Task: estimate the DFT-PBEsol result for interfacial diffusion of Re at the Mo(110)/TiN(111) coincidence interface with Ti-terminated TiN (commensurate 14:13 interface supercell, rotated 0.8°, TiN strained 0.2%/-2.7%) (remark: the same calculation in r2SCAN missed its lab check; an idealized interface).
Answer: energy barrier for migration along [-111] of the pair formed by Re on a Mo site and a Mo vacancy 1.39 eV and energy barrier for migration along [1-12] of the pair formed by Re on a Mo site and a Mo vacancy 1.39 eV